At the DFT (r2SCAN) level, DyCoO₃ (R3̄c) shows a density ρ of 8.89 g/cc and an energy above the lowest-energy combination of other phases of 47 meV per atom.
According to r2SCAN+rVV10, BeGeP₂ (I4̄2d) has a density ρ of 3.44 g/cc, an energy above the lowest-energy combination of other phases of -41 meV per atom and a cohesive energy Ec of 4.10 eV atom⁻¹.
According to DFT (r2SCAN), Cu₂GeO₃ (P1̄) has a density ρ of 5.87 g/cc, an energy above the lowest-energy combination of other phases of 128 meV per atom, a cohesive energy Ec of 4.40 eV atom⁻¹ and a Fermi-level density of states of 0.02 per eV per atom.
According to DFT (r2SCAN), La₃Au₃Sb₄ (I4̄3d) has a density ρ of 9.34 g/cc, an energy above the lowest-energy combination of other phases of -69 meV per atom and a cohesive energy Ec of 4.30 eV atom⁻¹.
At the DFT (r2SCAN) level, Na₁₆In₄GeTe₁₂ (I23) shows a density ρ of 4.03 g/cc, an energy above the lowest-energy combination of other phases of 39 meV per atom and a cohesive energy Ec of 2.66 eV atom⁻¹.
According to r2SCAN+U, La₃Ni₂TaO₉ (P2₁/c) has a density ρ of 7.54 g/cc and an energy above the lowest-energy combination of other phases of 0 meV per atom.
According to r2SCAN+U, FeSi₂O₅ (Cccm) has a density ρ of 2.75 g/cc and an energy above the lowest-energy combination of other phases of 47 meV per atom.
At the DFT (PBEsol) level, TaWCr (Imma) shows a density ρ of 15.14 g/cc, an energy above the lowest-energy combination of other phases of 111 meV per atom and a Fermi-level density of states of 0.91 per eV per atom.
According to DFT (r2SCAN), Zr₃SiO₈ (I4̄2m) has a density ρ of 5.53 g/cc, an energy above the lowest-energy combination of other phases of 47 meV per atom and a cohesive energy Ec of 7.24 eV atom⁻¹.
According to r2SCAN+U, CuV2O6 (P-1) has a density ρ of 3.96 g/cc and an energy above the lowest-energy combination of other phases of -3 meV per atom.
At the r2SCAN+U level, Na₂MgMnF₆ (R3) shows a density ρ of 3.25 g/cc and an energy above the lowest-energy combination of other phases of 13 meV per atom.
At the DFT (r2SCAN) level, NaCuF₄ (I4/mcm) shows a density ρ of 3.77 g/cc and a cohesive energy Ec of 3.51 eV atom⁻¹.
According to r2SCAN+rVV10, BSBr (P2₁2₁2₁) has a density ρ of 2.90 g/cc, an energy above the lowest-energy combination of other phases of 69 meV per atom and a cohesive energy Ec of 4.10 eV atom⁻¹.
At the r2SCAN+rVV10 level, LiIn3GaP3TeS (C2) shows a density ρ of 4.50 g/cc, an energy above the lowest-energy combination of other phases of 31 meV per atom and a cohesive energy Ec of 3.47 eV atom⁻¹.
According to DFT (r2SCAN), CdSiSb2 (I-42d) has a density ρ of 5.26 g/cc, an energy above the lowest-energy combination of other phases of 61 meV per atom and a cohesive energy Ec of 2.70 eV atom⁻¹.
At the vdW-DF-cx level, SrPoSe₃ (Pnma) shows a density ρ of 6.07 g/cc and an energy above the lowest-energy combination of other phases of 106 meV per atom.